Rh(CH2CHCH2)3 adsorbed on Rh(211) already carrying 2.2 CH2CHCH2 adsorbates per square nanometre (in-plane cell area 1.78 nm²) was studied in r2SCAN+rVV10//rev-vdW-DF2 (remark: the same calculation in rev-vdW-DF2 missed its lab check on clean surfaces; an adsorbed state may be short-lived; it may split as it lands; the slab's lower magnetic state isn't used), where its change in adsorption energy from the clean surface (positive if weaker) equals 2.20 eV.

Within r2SCAN+rVV10//rev-vdW-DF2, Al(CH3)2Cl adsorbed on Al/Co-terminated CoAl(110) precovered with 6.6 CH3 per nm² (0.91 nm² cell) (remark: the same calculation in rev-vdW-DF2 missed its lab check on clean surfaces; the layer rearranges into a higher form than its reference, and a lower one may exist; an adsorbed state may be short-lived; it may split as it lands; the slab's lower magnetic state isn't used) is found to have a change in adsorption energy from the clean surface (positive if weaker) of 0.87 eV.

SiHI2 adsorbed on Ni-terminated δ-Ni2Si(100) (axes b < a < c) precovered with 5.7 CO per nm² (1.05 nm² cell) was studied in RPBE//rev-vdW-DF2 (remark: the same calculation in rev-vdW-DF2 missed its lab check on clean surfaces; the layer rearranges into a higher form than its reference, and a lower one may exist; an adsorbed state may be short-lived), where its change in adsorption energy from the clean surface (positive if weaker) equals 1.32 eV.

Within optB88-vdW//rev-vdW-DF2, SiH4 adsorbed on Si-terminated MnP-type RhSi(011) (axes b < a < c) precovered with 4.4 CH2CHCH2 per nm² (1.58 nm² cell) (remark: the same calculation in rev-vdW-DF2 missed its lab check on clean surfaces; it binds differently on the clean surface) is found to have a change in adsorption energy from the clean surface (positive if weaker) of 0.05 eV.

Within optB88-vdW//rev-vdW-DF2, NH3 adsorbed on Ir(111) precovered with 1.2 (Cp) per nm² (1.61 nm² cell) (remark: the same calculation in rev-vdW-DF2 missed its lab check on clean surfaces; the clean surface's cell may differ in width) is found to have a change in adsorption energy from the clean surface (positive if weaker) of 0.26 eV.

Within RPBE//rev-vdW-DF2, Cu(acac)2 adsorbed on Al-terminated θ-CuAl2(001) precovered with 5.5 C2H5 per nm² (1.83 nm² cell, acac: acetylacetonate) (remark: the same calculation in rev-vdW-DF2 missed its lab check on clean surfaces; the surface itself rearranges; the layer rearranges into a higher form than its reference, and a lower one may exist; an adsorbed state may be short-lived; it may split as it lands; the clean surface was searched harder than the layer) is found to have a change in adsorption energy from the clean surface (positive if weaker) of 6.06 eV.

H2O* on dmbd-precovered Ru(10-15) (1.2 dmbd/nm²) (1.69 nm² cell, dmbd: 2,3-dimethylbutadiene) was studied in rev-vdW-DF2 (remark: this method missed its lab check on clean surfaces; the clean surface's cell may differ in width), where its change in adsorption energy from the clean surface (positive if weaker) equals 0.02 eV.

Within rev-vdW-DF2, Co(tmeda)Cl2 adsorbed on Co/Si-terminated CoSi(100) precovered with 3.8 I per nm² (1.56 nm² cell, tmeda: tetramethylethylenediamine) (remark: this method missed its lab check on clean surfaces; the search may have missed a lower arrangement of the layer; it binds differently on the clean surface) is found to have a change in adsorption energy from the clean surface (positive if weaker) of 1.16 eV.

Within optB88-vdW//rev-vdW-DF2, Si3H8 adsorbed at 0.7 iPr-DAD nm⁻² precoverage on the Si-terminated CoSi2(111) surface (1.49 nm² cell, iPr-dad: 1,4-diisopropyl-1,4-diazabutadiene) (remark: the same calculation in rev-vdW-DF2 missed its lab check on clean surfaces; the clean surface's cell may differ in width) is found to have a change in adsorption energy from the clean surface (positive if weaker) of -0.21 eV.

SiH3Cl adsorbed on Ni/Si-terminated NiSi(111) precovered with 1.3 iPr-amd per nm² (1.54 nm² cell, iPr-amd: N,N'-diisopropylacetamidinate) was studied in r2SCAN+rVV10//rev-vdW-DF2 (remark: the same calculation in rev-vdW-DF2 missed its lab check on clean surfaces; an adsorbed state may be short-lived; the clean surface's cell may differ in width), where its change in adsorption energy from the clean surface (positive if weaker) equals -0.12 eV.

a SiH3SiH2SiH2 adsorbate on Si-terminated Mo3Si(110) bearing 7.4 Br atoms nm⁻² (in-plane cell area 1.35 nm²) was studied in RPBE//rev-vdW-DF2 (remark: the same calculation in rev-vdW-DF2 missed its lab check on clean surfaces; an adsorbate has partly split), where its change in adsorption energy from the clean surface (positive if weaker) equals 2.39 eV.

IrCl(CO)3(ads) on (Al,Ir)-terminated IrAl(110) with Cl preadsorbed at 5.9 nm⁻² (in-plane cell area 1.02 nm²) was studied in rev-vdW-DF2 (remark: this method missed its lab check on clean surfaces; the layer rearranges into a higher form than its reference, and a lower one may exist; an adsorbed state may be short-lived; it may split as it lands), where its change in adsorption energy from the clean surface (positive if weaker) equals 0.89 eV.